- amorphous In-Ga-Zn-O (In:Ga:Zn = 3:1:1), O atom (neighbours Zn at 1.89 Å (which has 4 O), Zn at 1.94 Å (3 O), In at 2.05 Å (4 O); 2.42 Å from the defect) at an O vacancy holding one H (charge +1; as H on metal; the missing O was bonded to 2 In and 2 Zn; nearest metals Zn at 1.9 Å, Zn at 1.9 Å, In at 2.1 Å, In at 2.5 Å and Zn at 3.7 Å): LAK ΔSCF on r²SCAN geometries (remark: not checked against measurements; a learned potential made the glass; without the cell's charged background, about 0.2 eV higher per unit of positive charge) core-level O 1s binding-energy shift (relative to its element's mean in the defect-free film) -0.29 eV
- W/o-Hf0.5Zr0.5O2/W stack in short circuit ((001)-oriented Pca2_1 film, (110)-oriented metal), 8 cation planes thick, ordered alloy, bcc W strained to fit the film, abrupt single-domain model, polarization counted from cubic fluorite, with Sr in place of all the outermost cations and 1 O removed for each outermost cation at its top interface, polarized away from the top interface: PBEsol on r²SCAN+rVV10 geometries (remark: not checked against measurements) out-of-plane electric field in the film (negative if it opposes the polarization) 5.3 MV/cm
- wurtzite AlN in P63mc, Be on Al's site next to S on N's site, in its lowest form at each charge: hybrid DFT (HSE06) (remark: not checked against measurements) transition level above valence band (+1/0) 0.30 eV, pressure coefficient of the transition level's height above the valence band (+1/0) -18 meV/GPa, pressure coefficient of the transition level's depth below the conduction band (+1/0) 62 meV/GPa
- triniobium aluminide in Pm-3n, freestanding 0.64-nm-thick (110)-oriented thin film, 7 atomic layers thick, Nb surface and Al subsurface layers on each side, 0.92 Å apart before relaxation: RPBE on rescaled r²SCAN geometries (remark: this method missed its lab check on elements' work functions) work function 3.38 eV
- SiO2(101) (α-cristobalite, 4.9 single silanols/nm²), band of the O-H stretch of OH bonded to Ga (one mode per cell) at the reacting site after the step Ga-O-H* + HfCl4 → Ga-O-HfCl3* + HCl (earlier: GaMe3 binds at O-H and loses Me as CH4, then H2O replaces the grafted group's Me with OH, releasing CH4 (twice)), 1.6 nm² supercell: DFT-PBEsol (remark: not checked against measurements; another conformer than in r2SCAN+rVV10; the product may have lower forms) infrared intensity (per cell, field normal to the surface) 25 km/mol
- TaN(100) (cubic, clean, distorted), C atom (bonded to 2 H and 2 C; 2.9 Å above the adsorbate-free surface's top heavy atom) of intact adsorbed Ru(EtCp)2, adsorbate coverage of 0.65 per nm²: RPBE ΔSCF on r²SCAN+rVV10 geometries (remark: its lab check passed, but had no case like this; the thin slab distorts; the surface is metastable, as it has a lower form; a lower magnetic state wasn't used; partly dissociated, with a bond stretched by over 18%; the slab is probably too thin, so it may be 0.4 eV off; a bond of the surface opens) core-level C 1s binding energy (from the Fermi level, calibrated to one measured line) 285.47 eV
- short-circuited ZrN(111)/wz-Zn0.67Mg0.33O(0001)/ZrN(111) heterostructure with each electrode terminated by its Zr plane, single-domain film 8 cation planes thick, less abundant cation ordered in zigzag chains, ZrN in the rock-salt structure strained to match the film: PBEsol on r²SCAN+rVV10 geometries (remark: the same calculation in r2SCAN+rVV10 missed its lab check; an interface reacted; carriers spilled into the film in r2SCAN+rVV10, so barriers and fields reflect a pinned band edge, not the interface; includes any change in the interface's bonding) change in the electron barrier on polarization switching (pointing away from the electrode minus toward it) 0.59 eV
- ScF3(100) at its fivefold site, ligand transfer F* + HCOOH → HCOO* + HF, which hands HCOO to a top Sc atom (originally bonded to 5 F), 1.62 nm² cell: ωB97M-V//r²SCAN+rVV10 (remark: r2SCAN+rVV10 missed its lab check on barriers; a lower path may exist; the product has a lower form) overall barrier (largest rise from any state to a later one, desorption included) 1.72 eV
- h-boron nitride, Si_B–B_N pair, at the measured lattice, charge 0, spin 1/2, about Cs symmetry, nucleus: N with 3 B at 1.44 to 1.45 Å, 2.92 Å from the atom with the most spin, mean of 2 alike: PBEsol on HSE06 geometries isotropic ¹⁴N hyperfine coupling a 5.74 MHz, axial ¹⁴N hyperfine coupling b (A∥ = a + 2b) 1.76 MHz, quadrupole coupling eQVzz/h of ¹⁴N 0.18 MHz, net spin on the atom (in its Voronoi cell) 0.035 electrons
- Be-for-Ti substitution in amorphous Ti38B25N37, average over sites: RPBE on r²SCAN geometries (remark: not checked against measurements; a learned potential made the glass; some hops differ from the host atom's; only 2 sites gave a value; sites were chosen for an easy hop of the host's atom) binding energy to a neighbouring Ti vacancy (positive if they attract) 0.11 eV, activation energy of the vacancy hop relative to Ti's own (barrier difference less binding) -0.78 eV
- wurtzite gallium nitride, V_Ga–Zn_Ga pair, charge -1, spin 3/2, about C1 symmetry, nucleus: Zn with 4 N at 1.97 to 2.04 Å, part of the defect, 1.97 Å from the atom with the most spin: r²SCAN on HSE06 geometries (remark: the isotropic part lacks core polarization) isotropic ⁶⁷Zn hyperfine coupling a -7.56 MHz, axial ⁶⁷Zn hyperfine coupling b (A∥ = a + 2b) -0.90 MHz
- substitutionally F-doped Zn2SnO4 (P4122) (6.25% of O sites, 3.1×10²¹ cm⁻³), dopants neutral and periodically repeated, neighbours 3 Zn and 1 Sn, cell held at the undoped r2SCAN lattice, Wyckoff site symmetry 1, SOC off: DFT (r2SCAN) (remark: the same calculation in HSE06 missed its lab check; another form is close in energy, and other methods may prefer it) rise of the absorption edge (undoped host with as many electrons in rigid bands) 1.912 eV, optical effective mass (undoped host with as many electrons in rigid bands) 0.591 m_e, unscreened plasma energy (undoped host with as many electrons in rigid bands) 2.68 eV
- hafnon (hafnium silicate), La_Hf–Al_Si pair, charge -1, spin 1/2, about C1 symmetry, nucleus: Si with 4 O at 1.62 to 1.64 Å, 2.95 Å from the atom with the most spin: hybrid DFT (HSE06) (remark: the isotropic part lacks core polarization) principal ²⁹Si hyperfine value (smallest in size) 5.29 MHz, principal ²⁹Si hyperfine value (middle in size) 6.50 MHz, principal ²⁹Si hyperfine value (largest in size) 6.98 MHz
- uncovered (0001) face of ruthenium, surface Ru atom (bonded to 9 Ru, and to 2 C of the adsorbate; 0.1 Å above the adsorbate-free surface's top heavy atom) beside intact adsorbed Mo(C6H6)2, adsorbate coverage of 0.99 per nm²: PBEsol ΔSCF on r²SCAN+rVV10 geometries (remark: its lab check passed, but had no case like this; partly dissociated, with a bond stretched by over 18%; at best metastable, as a reacted form is lower) core-level Ru 3d5/2 binding energy (from the Fermi level, calibrated to one measured line) 279.74 eV, core-level Ru 3d5/2 binding-energy shift (relative to the substrate's own line) -0.25 eV
- bixbyite yttrium oxide, N_O–Al_Y pair, charge +2, spin 1/2, on the Y site with 6 O at a mean 2.28 Å, about C1 symmetry, nucleus: Al with 3 O at 1.78 to 1.81 Å and 1 N at 1.92 Å, part of the defect, 1.92 Å from the atom with the most spin: r²SCAN on HSE06 geometries (remark: the isotropic part lacks core polarization) isotropic ²⁷Al hyperfine coupling a -28.9 MHz, axial ²⁷Al hyperfine coupling b (A∥ = a + 2b) -0.54 MHz
- palladium silicide in P-62m, vacancy-mediated migration of Pt, substituting for Pd, as a complex with a vacant Pd site: DFT (r2SCAN) (remark: not checked against measurements) solute-vacancy binding energy (positive if they attract) 0.10 eV